First-principles data

W2O2Cl5F [C2/m] was studied in HSE06 hybrid DFT (remark: doubtful: it includes the strain energy of another functional's geometry), where its formation energy referenced to the Cmcm phases of WOF3 and WOCl3 equals -60.41 meV per atom.
W2O2Cl3F3 [Pm, No. 6] was studied in r2SCAN+rVV10 (remark: doubtful: the cell and its end members may not have kept one structure), where its formation energy referenced to the Cmcm phases of WOF3 and WOCl3 equals -36.86 meV per atom.